Simulation summary

| Formula | Case | Functional | Remark | Result |
|---|---|---|---|---|
| SiO<sub>2</sub>(101) (α-cristobalite, single SiOH: 4.9 nm⁻²) | Cl atom (in Cl3HMoO; bonded to Mo; one of 3 alike) of the adsorbed product of the step O-MoCl4* + H2O → O-MoCl3(OH)* + HCl (earlier: MoCl5 binds at O-H and loses Cl as HCl), adsorbate coverage of 0.61 per nm² | r2SCAN on r2SCAN+rVV10 geometries | the product may have lower forms | net Bader charge of the chlorine atom in the ground state -0.43 e; Bader charge of Cl with the core hole (hole charge included) 0.12 e; adsorbate's uptake of Bader electrons in response to core ionisation (overstates the charge transfer) 0.18; highest minus lowest initial-state Cl 2p3/2 core-level shift (CLS) among like atoms 0.32 eV |
| Si(100)-(2×1) with the dangling bond of every dimer atom saturated by one F | Cl atom (in AlCl2; bonded to Al; Cl-Al 2.13 Å) of reacted AlCl3 (split into AlCl2F (with F from the slab, on F) and Cl (on Si)), adsorbate coverage of 0.85 per nm² | r2SCAN on r2SCAN+rVV10 geometries | other products may be lower | net Bader charge of the chlorine atom in the ground state -0.78 e; Bader charge of Cl with the core hole (hole charge included) -0.01 e; adsorbate's uptake of Bader electrons in response to core ionisation (overstates the charge transfer) 0.16 |